{"formula": "intermetallic Ga₇Al₃", "sg": "C2/m, no. 12", "case": "(110) slab, film thickness 11.5 Å", "xc": "r2SCAN", "avg. NN distance rNN [Å]": 2.699, "slab thickness d between the centres of the outermost atoms [Å]": 10.49, "minimum distance between any two atoms [Å]": 2.652}
{"formula": "InN (indium nitride)", "sg": "I4/mmm, no. 139", "case": "neutral In vacancy defect, 32-atom simulation cell, -2.4% equibiaxial strain parallel to (001)", "xc": "LAK", "average DOS within approximately ±0.4 eV of the Fermi level [states/eV per atom]": 0.418}
{"formula": "intermetallic TiIn₂", "sg": "Cmmm, no. 65", "case": "(100) slab, film thickness 6.3 Å", "xc": "r2SCAN+SOC", "remark": "doubtful: it includes the strain energy of another functional's geometry", "γ_surf [J m⁻²]": 1.1}
{"formula": "CdSe (cadmium selenide)", "sg": "Pmmn, no. 59", "case": "S substitutional on Se (site 1 of 2), 1 in every 12 substituted", "xc": "evGW0@r2SCAN", "calculated widest band gap in the vicinity of the Fermi level [eV]": 1.486, "calculated ε(lowest unoccupied) − ε(highest occupied) [eV]": 1.486, "expt.": "undoped CdSe (phase not stated): band gap 1.74 eV (bulk, direct)"}
{"formula": "intermetallic Pd₂AgGa", "sg": "P4/mmm, no. 123", "xc": "HSE12s", "average DOS within approximately ±0.2 eV of the Fermi level [states/eV per atom]": 0.241, "Fermi velocity averaged over the Fermi surface [10⁵ m/s]": 10.44}
{"formula": "Cs₂MoF₆ (cesium molybdenum fluoride)", "sg": "P3̄m1, no. 164", "xc": "HSEsol", "calculated widest band gap in the vicinity of the Fermi level [eV]": 4.092, "calculated ε(lowest unoccupied) − ε(highest occupied) [eV]": 2.118, "largest local spin magnetic moment μ_spin [μB]": 1.278}
{"formula": "intermetallic Y₅Pd₄In", "sg": "P4/mmm, no. 123", "case": "(110) slab, film thickness 7.4 Å", "xc": "HSE06", "remark": "doubtful: it includes the strain energy of another functional's geometry", "γ_surf [J m⁻²]": 1.1}
{"formula": "Mo2RhNi", "sg": "Pmmm", "case": "(110) surface, 8.8 Å film", "xc": "r2SCAN", "average DOS within approximately ±0.2 eV of the Fermi level [states/eV per atom]": 0.942}
{"formula": "Ag₄C₄N₄Te₃S", "sg": "Pm, no. 6", "xc": "PBEsol", "hole conductivity effective mass (directional harmonic mean) [mₑ]": 0.452, "energy relative to the composition-weighted average of AgCNS and AgCNTe in their Pnnm forms [meV per atom]": 8.110}
{"formula": "W₂SeTe₃", "sg": "P2₁/m, no. 11", "case": "two-dimensional crystal, 1-layer-thick film", "xc": "TASK", "calculated bandgap [eV]": 1.3}
{"formula": "ZrGe₂N₄", "sg": "R3m, no. 160", "case": "In substitutional on Ge (3-fold site), 1 in every 8 substituted", "xc": "LDA", "calculated widest band gap in the vicinity of the Fermi level [eV]": 1.195, "calculated ε(lowest unoccupied) − ε(highest occupied) [eV]": 0.000}
{"formula": "Hf₄S₄SeTe₃", "sg": "P3m1, no. 156", "case": "La substitutional on Hf (next to 3 S and 3 Se), 1 in every 12 substituted", "xc": "rev-vdW-DF2", "remark": "doubtful: it includes the strain energy of another functional's geometry", "energy of substitution [eV]": -0.2}
{"formula": "IrCu2Al9", "sg": "P4/mmm", "case": "neutral Al vacancy (site 3 of 4), 48-atom cell, from the pure elements", "xc": "MACE-MPA-0 (machine-learned potential)", "defect formation energy [eV]": 0.3}
{"formula": "Hf₃Zr₃CN₃", "sg": "Cm, no. 8", "case": "vanadium substitutional on Hf (next to 3 N), 1 in every 9 substituted", "xc": "PBEsol", "average DOS within approximately ±0.4 eV of the Fermi level [states/eV per atom]": 0.541}
{"formula": "intermetallic Ir₂CoAl", "sg": "P3m1, no. 156", "case": "(112̄0) slab, film thickness 8.1 Å", "xc": "HSE06", "average DOS within approximately ±0.2 eV of the Fermi level [states/eV per atom]": 0.381, "spin polarization near EF [%]": 30.75, "largest local spin magnetic moment μ_spin [μB]": 2.184}
{"formula": "Mg2HgO3", "sg": "C2/m", "xc": "TASK", "electron effective mass m* [mₑ]": 0.26}